Calculated properties

r²SCAN+D3(BJ) run on Ta9As2Te16 (P1), close pair finished: density of states within about 0.4 eV of the Fermi level = 0.390 states/eV per atom
BEEF-vdW run on titanium trialuminide (I4/mmm, No. 139), In(Al) (site 3 of 5), 8.33% In finished: density of states within about 0.4 eV of the Fermi level = 0.401 states/eV per atom